TS1 for Sc–O bond cleavage in ScCl2(H2O)-OSc(OH)2(H2O) (Sc2O3 cluster model) by aqueous HF2⁻, 3 further explicit waters, etchant at 1 mol/L, a path on which the metal first binds the new group; at this point: Sc-F forms by B3LYP-D4/C-PCM -> Sc(central)–O(leaving) bond length 2.065 Å, modulus of the imaginary frequency ωi 60 1/cm, internuclear distance of the nascent Sc–F bond 3.485 Å, ∠(incoming group···central atom–leaving group) 88 deg